Relaxed structures from a DFT study of a neutral Te atom on Si's site in clean Si(001)-2×1, with its top two layers of Ge

They can include metastable forms and reference structures, such as a clean host or a free molecule. Learned potentials proposed many of the starting structures, and made any amorphous part.

A slab (Ge32H32Si191Te), relaxed in r2SCAN+rVV10 with the first 64 atoms held:
256
Lattice="15.3748 0 0 0 15.3748 0 0 0 32.5" pbc="T T F"
H 1.133 1.922 6
H 2.711 1.922 6
H 4.977 1.922 6
H 6.554 1.922 6
H 8.82 1.922 6
H 10.398 1.922 6
H 12.664 1.922 6
H 14.242 1.922 6
H 1.133 5.766 6
H 2.711 5.766 6
H 4.977 5.766 6
H 6.554 5.766 6
H 8.82 5.766 6
H 10.398 5.766 6
H 12.664 5.766 6
H 14.242 5.766 6
H 1.133 9.609 6
H 2.711 9.609 6
H 4.977 9.609 6
H 6.554 9.609 6
H 8.82 9.609 6
H 10.398 9.609 6
H 12.664 9.609 6
H 14.242 9.609 6
H 1.133 13.453 6
H 2.711 13.453 6
H 4.977 13.453 6
H 6.554 13.453 6
H 8.82 13.453 6
H 10.398 13.453 6
H 12.664 13.453 6
H 14.242 13.453 6
Si 0 1.922 6.968
Si 3.844 1.922 6.968
Si 7.687 1.922 6.968
Si 11.531 1.922 6.968
Si 0 5.766 6.968
Si 3.844 5.766 6.968
Si 7.687 5.766 6.968
Si 11.531 5.766 6.968
Si 0 9.609 6.968
Si 3.844 9.609 6.968
Si 7.687 9.609 6.968
Si 11.531 9.609 6.968
Si 0 13.453 6.968
Si 3.844 13.453 6.968
Si 7.687 13.453 6.968
Si 11.531 13.453 6.968
Si 0 0 8.327
Si 3.844 0 8.327
Si 7.687 0 8.327
Si 11.531 0 8.327
Si 0 3.844 8.327
Si 3.844 3.844 8.327
Si 7.687 3.844 8.327
Si 11.531 3.844 8.327
Si 0 7.687 8.327
Si 3.844 7.687 8.327
Si 7.687 7.687 8.327
Si 11.531 7.687 8.327
Si 0 11.531 8.327
Si 3.844 11.531 8.327
Si 7.687 11.531 8.327
Si 11.531 11.531 8.327
Si 1.922 0.001 9.68
Si 5.765 0 9.687
Si 9.609 0 9.682
Si 13.453 0 9.687
Si 1.922 3.843 9.681
Si 5.765 3.843 9.687
Si 9.609 3.843 9.682
Si 13.453 3.843 9.687
Si 1.922 7.687 9.681
Si 5.765 7.688 9.687
Si 9.609 7.688 9.682
Si 13.453 7.687 9.687
Si 1.922 11.531 9.681
Si 5.765 11.532 9.687
Si 9.609 11.531 9.682
Si 13.453 11.531 9.687
Si 1.921 1.922 11.037
Si 5.765 1.922 11.047
Si 9.61 1.921 11.038
Si 13.454 1.921 11.048
Si 1.921 5.765 11.037
Si 5.764 5.765 11.047
Si 9.61 5.765 11.038
Si 13.454 5.765 11.048
Si 1.921 9.609 11.037
Si 5.764 9.61 11.048
Si 9.609 9.61 11.039
Si 13.454 9.609 11.048
Si 1.921 13.454 11.035
Si 5.764 13.453 11.049
Si 9.61 13.453 11.038
Si 13.454 13.453 11.049
Si 0.007 1.921 12.402
Si 3.836 1.921 12.4
Si 7.692 1.92 12.401
Si 11.527 1.921 12.401
Si 0.007 5.764 12.402
Si 3.836 5.765 12.401
Si 7.692 5.764 12.4
Si 11.526 5.765 12.401
Si 0.007 9.61 12.403
Si 3.836 9.61 12.401
Si 7.692 9.61 12.401
Si 11.527 9.611 12.401
Si 0.009 13.454 12.402
Si 3.834 13.454 12.4
Si 7.693 13.453 12.401
Si 11.526 13.454 12.402
Si 0.01 0 13.762
Si 3.828 0.001 13.761
Si 7.693 -0.001 13.761
Si 11.522 0.001 13.762
Si 0.014 3.842 13.762
Si 3.833 3.842 13.759
Si 7.697 3.842 13.759
Si 11.528 3.843 13.759
Si 0.01 7.686 13.76
Si 3.828 7.687 13.759
Si 7.691 7.687 13.758
Si 11.523 7.688 13.759
Si 0.016 11.532 13.761
Si 3.83 11.533 13.759
Si 7.697 11.532 13.761
Si 11.527 11.533 13.761
Si 1.919 0.002 15.146
Si 9.607 -0.001 15.137
Si 13.454 -0.001 15.101
Si 1.925 3.842 15.144
Si 5.765 3.839 15.098
Si 9.613 3.839 15.132
Si 13.458 3.841 15.102
Si 1.919 7.685 15.144
Si 5.758 7.688 15.097
Si 9.606 7.69 15.132
Si 13.454 7.688 15.1
Si 1.924 11.529 15.148
Si 5.761 11.538 15.095
Si 9.614 11.535 15.136
Si 13.461 11.539 15.099
Si 5.758 15.37 15.098
Si 5.757 1.916 16.449
Si 5.753 5.763 16.444
Si 5.751 9.616 16.441
Si 13.466 9.615 16.444
Si 1.921 1.923 16.517
Si 9.612 1.921 16.504
Si 13.462 1.919 16.454
Si 1.92 5.763 16.512
Si 9.611 5.765 16.492
Si 13.462 5.765 16.45
Si 1.922 9.604 16.516
Si 9.61 9.61 16.499
Si 1.923 13.454 16.512
Si 5.762 13.454 16.456
Si 9.611 13.454 16.508
Si 13.459 13.457 16.458
Si 3.872 1.915 17.849
Si 7.655 1.904 17.826
Si 11.564 1.907 17.835
Si 3.869 5.761 17.847
Si 7.656 5.76 17.813
Si 11.559 5.764 17.824
Si 15.348 5.761 17.849
Si 3.873 9.602 17.849
Si 7.647 9.633 17.815
Si 11.569 9.625 17.82
Si 3.871 13.453 17.847
Si 7.659 13.454 17.837
Si 11.562 13.463 17.839
Si 15.351 13.459 17.848
Si 15.347 1.928 17.854
Si 15.347 9.608 17.85
Si 7.609 7.696 19.144
Si 11.584 -0.001 19.218
Si 15.345 0.006 19.212
Si 3.869 3.84 19.207
Si 7.588 3.838 19.169
Si 11.595 3.842 19.179
Si 15.31 3.848 19.223
Si 3.899 7.678 19.214
Si 11.629 7.695 19.169
Si 15.339 7.681 19.209
Si 3.876 11.527 19.202
Si 7.635 11.536 19.202
Si 11.567 11.538 19.189
Si 15.329 11.534 19.205
Si 3.901 15.371 19.215
Si 7.668 15.368 19.204
Si 9.582 3.668 20.35
Si 9.609 7.857 20.315
Si 1.936 0.002 20.489
Si 9.622 0.003 20.497
Si 1.906 3.837 20.489
Si 1.931 7.686 20.484
Si 1.916 11.529 20.484
Si 9.606 11.551 20.463
Si 5.752 11.526 20.646
Si 13.438 11.539 20.635
Si 5.797 15.367 20.646
Si 13.471 0.018 20.658
Si 5.742 3.826 20.661
Si 13.429 3.841 20.684
Si 5.793 7.676 20.659
Si 13.47 7.679 20.673
Si 1.92 1.919 21.833
Si 1.925 5.764 21.813
Te 9.644 5.78 21.841
Si 1.927 9.607 21.819
Si 9.615 9.645 21.808
Si 9.62 13.448 21.827
Si 1.93 13.451 21.816
Si 9.64 1.898 21.863
Si 5.794 1.904 22.04
Si 5.782 5.747 22.048
Si 5.778 9.602 22.026
Si 13.461 9.622 22.016
Si 5.785 13.445 22.03
Si 13.456 13.458 22.018
Si 13.401 1.921 22.071
Si 13.426 5.767 22.083
Ge 11.479 9.492 23.339
Ge 3.8 1.779 23.364
Ge 11.425 2.001 23.422
Ge 0.039 2.065 23.366
Ge 7.768 2.067 23.385
Ge 0.07 5.632 23.363
Ge 3.782 5.889 23.358
Ge 3.794 9.468 23.361
Ge 7.767 9.692 23.357
Ge 0.061 9.75 23.365
Ge 0.064 13.327 23.354
Ge 7.764 13.309 23.376
Ge 3.798 13.585 23.358
Ge 11.492 13.624 23.373
Ge 7.596 5.5 23.654
Ge 11.623 5.679 23.723
Ge 0.973 0.013 24.197
Ge 2.873 3.828 24.206
Ge 8.704 7.634 24.207
Ge 0.978 7.692 24.203
Ge 2.878 11.53 24.196
Ge 10.571 11.56 24.185
Ge 8.714 15.371 24.189
Ge 11.06 0.077 25.001
Ge 3.345 7.681 25.049
Ge 11.035 7.719 25.034
Ge 0.514 11.542 25.047
Ge 8.214 11.497 25.041
Ge 3.339 15.368 25.049
Ge 0.506 3.845 25.058
Ge 10.992 3.769 25.107
Ge 8.318 3.724 25.163

A slab (Ge32H32Si191Te), relaxed in r2SCAN+rVV10 with the first 64 atoms held:
256
Lattice="15.3748 0 0 0 15.3748 0 0 0 32.5" pbc="T T F"
H 1.133 1.922 6
H 2.711 1.922 6
H 4.977 1.922 6
H 6.554 1.922 6
H 8.82 1.922 6
H 10.398 1.922 6
H 12.664 1.922 6
H 14.242 1.922 6
H 1.133 5.766 6
H 2.711 5.766 6
H 4.977 5.766 6
H 6.554 5.766 6
H 8.82 5.766 6
H 10.398 5.766 6
H 12.664 5.766 6
H 14.242 5.766 6
H 1.133 9.609 6
H 2.711 9.609 6
H 4.977 9.609 6
H 6.554 9.609 6
H 8.82 9.609 6
H 10.398 9.609 6
H 12.664 9.609 6
H 14.242 9.609 6
H 1.133 13.453 6
H 2.711 13.453 6
H 4.977 13.453 6
H 6.554 13.453 6
H 8.82 13.453 6
H 10.398 13.453 6
H 12.664 13.453 6
H 14.242 13.453 6
Si 0 1.922 6.968
Si 3.844 1.922 6.968
Si 7.687 1.922 6.968
Si 11.531 1.922 6.968
Si 0 5.766 6.968
Si 3.844 5.766 6.968
Si 7.687 5.766 6.968
Si 11.531 5.766 6.968
Si 0 9.609 6.968
Si 3.844 9.609 6.968
Si 7.687 9.609 6.968
Si 11.531 9.609 6.968
Si 0 13.453 6.968
Si 3.844 13.453 6.968
Si 7.687 13.453 6.968
Si 11.531 13.453 6.968
Si 0 0 8.327
Si 3.844 0 8.327
Si 7.687 0 8.327
Si 11.531 0 8.327
Si 0 3.844 8.327
Si 3.844 3.844 8.327
Si 7.687 3.844 8.327
Si 11.531 3.844 8.327
Si 0 7.687 8.327
Si 3.844 7.687 8.327
Si 7.687 7.687 8.327
Si 11.531 7.687 8.327
Si 0 11.531 8.327
Si 3.844 11.531 8.327
Si 7.687 11.531 8.327
Si 11.531 11.531 8.327
Si 1.922 0 9.682
Si 5.766 0 9.686
Si 9.609 0 9.682
Si 13.453 0 9.685
Si 1.922 3.843 9.682
Si 5.766 3.843 9.686
Si 9.609 3.843 9.682
Si 13.453 3.843 9.687
Si 1.922 7.687 9.682
Si 5.766 7.687 9.686
Si 9.609 7.687 9.682
Si 13.453 7.687 9.687
Si 1.922 11.532 9.682
Si 5.766 11.532 9.686
Si 9.609 11.532 9.682
Si 13.453 11.532 9.687
Si 1.921 1.921 11.039
Si 5.766 1.921 11.047
Si 9.61 1.921 11.039
Si 13.453 1.92 11.046
Si 1.921 5.765 11.039
Si 5.766 5.765 11.046
Si 9.611 5.765 11.038
Si 13.453 5.765 11.047
Si 1.921 9.61 11.038
Si 5.766 9.61 11.046
Si 9.611 9.61 11.038
Si 13.453 9.609 11.047
Si 1.921 13.454 11.04
Si 5.766 13.454 11.047
Si 9.61 13.453 11.04
Si 13.453 13.455 11.046
Si 0.003 1.918 12.401
Si 3.839 1.92 12.401
Si 7.693 1.919 12.401
Si 11.527 1.92 12.401
Si 0.005 5.765 12.403
Si 3.839 5.763 12.4
Si 7.693 5.764 12.4
Si 11.527 5.764 12.403
Si 0.004 9.61 12.402
Si 3.838 9.612 12.4
Si 7.693 9.611 12.4
Si 11.527 9.61 12.402
Si 0.003 13.457 12.401
Si 3.839 13.455 12.402
Si 7.693 13.456 12.402
Si 11.527 13.455 12.402
Si 0.008 0 13.765
Si 3.836 0.001 13.762
Si 7.697 0 13.765
Si 11.525 0 13.763
Si 0.002 3.84 13.757
Si 3.834 3.842 13.76
Si 7.696 3.841 13.758
Si 11.528 3.841 13.76
Si 0.007 7.688 13.761
Si 3.834 7.688 13.755
Si 7.701 7.687 13.757
Si 11.528 7.687 13.76
Si 0.002 11.534 13.757
Si 3.834 11.533 13.76
Si 7.696 11.532 13.758
Si 11.528 11.533 13.76
Si 1.925 0.001 15.14
Si 5.765 0.001 15.106
Si 9.612 0 15.14
Si 13.453 0 15.108
Si 1.916 3.833 15.13
Si 5.766 3.833 15.101
Si 9.611 3.833 15.132
Si 13.454 3.84 15.109
Si 1.925 7.688 15.135
Si 5.767 7.688 15.092
Si 9.613 7.687 15.135
Si 13.454 7.687 15.109
Si 1.916 11.543 15.129
Si 5.766 11.54 15.1
Si 9.611 11.541 15.131
Si 13.454 11.532 15.108
Si 5.768 5.765 16.441
Si 5.769 9.609 16.44
Si 1.92 1.92 16.51
Si 5.765 1.919 16.464
Si 9.611 1.919 16.511
Si 13.452 1.92 16.464
Si 1.904 5.758 16.49
Si 9.63 5.758 16.492
Si 13.456 5.764 16.46
Si 1.905 9.618 16.491
Si 9.63 9.616 16.493
Si 13.456 9.61 16.461
Si 1.919 13.456 16.508
Si 5.765 13.455 16.462
Si 9.611 13.454 16.508
Si 13.452 13.454 16.462
Si 3.867 1.92 17.847
Si 7.662 1.91 17.846
Si 11.555 1.923 17.849
Si 15.349 1.915 17.846
Si 3.864 5.715 17.808
Si 7.671 5.721 17.812
Si 11.562 5.755 17.848
Si 15.35 5.764 17.849
Si 15.351 9.608 17.85
Si 3.865 9.664 17.809
Si 7.67 9.652 17.813
Si 3.867 13.46 17.842
Si 7.663 13.462 17.842
Si 11.555 13.452 17.846
Si 15.349 13.457 17.843
Si 11.563 9.618 17.85
Si 3.676 7.69 19.041
Si 7.845 7.686 19.075
Si 3.866 0 19.208
Si 3.877 3.833 19.224
Si 7.674 3.829 19.208
Si 11.579 3.84 19.218
Si 15.342 3.839 19.197
Si 11.585 7.685 19.19
Si 15.326 7.686 19.214
Si 3.877 11.547 19.222
Si 7.673 11.546 19.206
Si 11.58 11.535 19.218
Si 15.343 11.535 19.196
Si 7.644 15.372 19.224
Si 11.555 15.373 19.201
Si 15.328 15.373 19.214
Si 1.914 3.836 20.498
Si 9.619 3.835 20.505
Si 1.89 7.683 20.534
Si 9.668 7.683 20.534
Si 1.915 11.54 20.497
Si 9.619 11.538 20.504
Si 1.912 15.371 20.501
Si 9.607 15.371 20.505
Si 5.743 0 20.648
Si 5.789 3.795 20.634
Si 13.475 3.841 20.647
Si 13.476 11.531 20.646
Si 5.788 11.583 20.631
Si 13.431 15.372 20.638
Te 5.746 7.689 20.69
Si 13.441 7.685 20.654
Si 1.914 1.919 21.833
Si 9.608 1.916 21.838
Si 1.936 5.744 21.838
Si 9.626 5.748 21.837
Si 1.938 9.626 21.834
Si 9.627 9.62 21.834
Si 1.915 13.453 21.834
Si 9.608 13.453 21.838
Si 13.45 1.915 22.017
Si 13.463 5.762 22.027
Si 13.462 9.611 22.024
Si 13.453 13.456 22.019
Si 5.764 1.902 22.051
Si 5.761 13.472 22.053
Si 5.799 5.512 22.241
Si 5.802 9.863 22.233
Ge 0.047 1.78 23.357
Ge 7.752 1.778 23.375
Ge 3.77 2.051 23.365
Ge 11.478 2.051 23.358
Ge 3.747 5.597 23.426
Ge 11.486 5.626 23.368
Ge 0.069 5.901 23.364
Ge 7.819 5.888 23.427
Ge 0.071 9.479 23.357
Ge 7.821 9.478 23.419
Ge 11.483 9.744 23.362
Ge 3.745 9.763 23.416
Ge 3.773 13.313 23.372
Ge 11.479 13.319 23.359
Ge 0.045 13.601 23.366
Ge 7.75 13.593 23.378
Ge 0.941 3.83 24.221
Ge 10.604 7.686 24.243
Ge 0.947 11.546 24.214
Ge 8.695 11.561 24.248
Ge 2.857 15.371 24.206
Ge 10.566 15.373 24.204
Ge 8.698 3.805 24.254
Ge 2.9 7.683 24.265
Ge 0.502 0.004 25.053
Ge 3.293 3.797 25.096
Ge 11.059 3.834 25.057
Ge 0.525 7.69 25.052
Ge 8.247 7.685 25.111
Ge 11.054 11.535 25.053
Ge 3.297 11.56 25.092
Ge 8.213 15.373 25.067

A slab (Ge32H32Si191Te), relaxed in r2SCAN+rVV10 with the first 64 atoms held:
256
Lattice="15.3748 0 0 0 15.3748 0 0 0 32.5" pbc="T T F"
H 1.133 1.922 6
H 2.711 1.922 6
H 4.977 1.922 6
H 6.554 1.922 6
H 8.82 1.922 6
H 10.398 1.922 6
H 12.664 1.922 6
H 14.242 1.922 6
H 1.133 5.766 6
H 2.711 5.766 6
H 4.977 5.766 6
H 6.554 5.766 6
H 8.82 5.766 6
H 10.398 5.766 6
H 12.664 5.766 6
H 14.242 5.766 6
H 1.133 9.609 6
H 2.711 9.609 6
H 4.977 9.609 6
H 6.554 9.609 6
H 8.82 9.609 6
H 10.398 9.609 6
H 12.664 9.609 6
H 14.242 9.609 6
H 1.133 13.453 6
H 2.711 13.453 6
H 4.977 13.453 6
H 6.554 13.453 6
H 8.82 13.453 6
H 10.398 13.453 6
H 12.664 13.453 6
H 14.242 13.453 6
Si 0 1.922 6.968
Si 3.844 1.922 6.968
Si 7.687 1.922 6.968
Si 11.531 1.922 6.968
Si 0 5.766 6.968
Si 3.844 5.766 6.968
Si 7.687 5.766 6.968
Si 11.531 5.766 6.968
Si 0 9.609 6.968
Si 3.844 9.609 6.968
Si 7.687 9.609 6.968
Si 11.531 9.609 6.968
Si 0 13.453 6.968
Si 3.844 13.453 6.968
Si 7.687 13.453 6.968
Si 11.531 13.453 6.968
Si 0 0 8.327
Si 3.844 0 8.327
Si 7.687 0 8.327
Si 11.531 0 8.327
Si 0 3.844 8.327
Si 3.844 3.844 8.327
Si 7.687 3.844 8.327
Si 11.531 3.844 8.327
Si 0 7.687 8.327
Si 3.844 7.687 8.327
Si 7.687 7.687 8.327
Si 11.531 7.687 8.327
Si 0 11.531 8.327
Si 3.844 11.531 8.327
Si 7.687 11.531 8.327
Si 11.531 11.531 8.327
Si 1.922 0 9.682
Si 5.765 0 9.687
Si 9.609 0 9.682
Si 13.453 0 9.686
Si 1.922 3.843 9.682
Si 5.766 3.843 9.687
Si 9.609 3.843 9.682
Si 13.453 3.843 9.687
Si 1.922 7.687 9.682
Si 5.765 7.687 9.686
Si 9.609 7.687 9.682
Si 13.453 7.687 9.687
Si 1.922 11.532 9.682
Si 5.766 11.532 9.687
Si 9.609 11.532 9.682
Si 13.453 11.532 9.687
Si 1.921 1.922 11.039
Si 5.765 1.921 11.048
Si 9.61 1.922 11.039
Si 13.453 1.921 11.047
Si 1.92 5.765 11.038
Si 5.766 5.765 11.046
Si 9.611 5.765 11.038
Si 13.453 5.766 11.047
Si 1.92 9.61 11.038
Si 5.766 9.609 11.047
Si 9.611 9.61 11.038
Si 13.453 9.609 11.047
Si 1.921 13.453 11.039
Si 5.766 13.454 11.048
Si 9.61 13.453 11.039
Si 13.453 13.454 11.047
Si 0.005 1.919 12.402
Si 3.838 1.92 12.401
Si 7.693 1.919 12.402
Si 11.527 1.92 12.402
Si 0.005 5.765 12.402
Si 3.838 5.764 12.399
Si 7.694 5.764 12.4
Si 11.527 5.765 12.402
Si 0.005 9.61 12.403
Si 3.838 9.611 12.399
Si 7.694 9.611 12.4
Si 11.527 9.61 12.402
Si 0.005 13.456 12.402
Si 3.838 13.455 12.401
Si 7.693 13.455 12.402
Si 11.527 13.455 12.402
Si 0.009 0 13.766
Si 3.835 0 13.762
Si 7.697 0 13.765
Si 11.524 0 13.764
Si 0.003 3.841 13.759
Si 3.832 3.843 13.759
Si 7.696 3.842 13.759
Si 11.526 3.842 13.759
Si 0.008 7.687 13.762
Si 3.834 7.688 13.755
Si 7.703 7.687 13.757
Si 11.529 7.688 13.76
Si 0.003 11.533 13.759
Si 3.832 11.532 13.759
Si 7.696 11.532 13.759
Si 11.526 11.533 13.759
Si 1.924 0 15.142
Si 5.764 0 15.104
Si 9.612 0 15.142
Si 13.453 0 15.107
Si 1.916 3.834 15.133
Si 5.764 3.835 15.099
Si 9.611 3.834 15.132
Si 13.452 3.842 15.107
Si 1.925 7.687 15.136
Si 5.768 7.687 15.091
Si 9.615 7.687 15.136
Si 13.455 7.687 15.108
Si 1.916 11.54 15.133
Si 5.764 11.54 15.099
Si 9.611 11.541 15.132
Si 13.452 11.533 15.107
Si 5.767 5.766 16.44
Si 5.767 9.609 16.439
Si 1.919 1.921 16.511
Si 5.763 1.92 16.459
Si 9.611 1.921 16.511
Si 13.451 1.921 16.46
Si 1.905 5.759 16.494
Si 9.632 5.759 16.494
Si 13.456 5.764 16.459
Si 1.905 9.615 16.495
Si 9.632 9.616 16.494
Si 13.456 9.611 16.459
Si 1.919 13.454 16.511
Si 5.763 13.455 16.46
Si 9.611 13.454 16.511
Si 13.45 13.454 16.46
Si 3.868 1.92 17.845
Si 7.659 1.915 17.841
Si 11.557 1.926 17.848
Si 15.346 1.921 17.845
Si 3.867 5.716 17.814
Si 7.67 5.72 17.811
Si 3.867 9.658 17.814
Si 7.67 9.655 17.811
Si 11.557 13.449 17.848
Si 3.868 13.454 17.845
Si 7.659 13.46 17.84
Si 15.346 13.454 17.845
Si 11.565 5.758 17.851
Si 15.348 5.766 17.852
Si 11.565 9.616 17.851
Si 15.348 9.609 17.852
Si 3.684 7.687 19.065
Si 7.837 7.688 19.073
Si 3.868 0 19.207
Si 7.64 0 19.212
Si 11.558 0 19.2
Si 15.323 0 19.206
Si 3.876 3.831 19.228
Si 7.672 3.828 19.211
Si 11.582 3.842 19.219
Si 15.341 3.841 19.204
Si 11.586 7.687 19.197
Si 15.313 7.688 19.216
Si 3.876 11.543 19.228
Si 7.672 11.547 19.211
Si 11.582 11.533 19.22
Si 15.341 11.534 19.204
Si 1.908 0 20.486
Si 9.602 0 20.487
Si 1.914 3.848 20.502
Si 9.621 3.847 20.501
Si 1.875 7.688 20.538
Si 9.66 7.688 20.528
Si 1.914 11.527 20.502
Si 9.62 11.528 20.5
Si 5.749 -0.001 20.644
Si 13.434 -0.001 20.639
Si 5.786 3.804 20.637
Si 5.786 11.57 20.637
Si 13.473 3.853 20.654
Te 5.755 7.686 20.689
Si 13.439 7.687 20.668
Si 13.473 11.521 20.654
Si 1.916 1.918 21.823
Si 9.612 1.918 21.825
Si 9.644 5.757 21.842
Si 9.644 9.619 21.842
Si 1.917 13.457 21.823
Si 9.613 13.457 21.824
Si 1.949 5.753 21.85
Si 1.949 9.622 21.85
Si 5.77 1.901 22.049
Si 13.459 1.92 22.017
Si 5.771 13.473 22.048
Si 13.46 13.454 22.017
Si 13.457 5.763 22.051
Si 13.457 9.611 22.051
Si 5.785 5.518 22.26
Si 5.785 9.855 22.259
Ge 0.056 1.793 23.37
Ge 7.761 1.79 23.381
Ge 3.777 2.059 23.367
Ge 11.485 2.058 23.361
Ge 3.732 5.698 23.437
Ge 11.467 5.709 23.383
Ge 0.076 5.933 23.379
Ge 7.826 5.923 23.429
Ge 0.076 9.441 23.379
Ge 7.826 9.451 23.428
Ge 3.732 9.677 23.437
Ge 11.467 9.667 23.383
Ge 3.778 13.316 23.367
Ge 11.485 13.318 23.361
Ge 0.056 13.581 23.371
Ge 7.762 13.583 23.381
Ge 2.855 0 24.197
Ge 10.567 0.001 24.197
Ge 8.735 3.829 24.217
Ge 0.981 3.855 24.193
Ge 0.981 11.519 24.193
Ge 8.736 11.543 24.216
Ge 10.766 7.689 24.617
Ge 3.104 7.688 24.691
Ge 11.091 3.864 25.033
Ge 11.092 11.512 25.033
Ge 0.497 0 25.053
Ge 8.207 -0.001 25.063
Ge 3.332 3.834 25.06
Ge 0.545 7.687 25.098
Ge 3.333 11.54 25.06
Ge 8.241 7.687 25.15
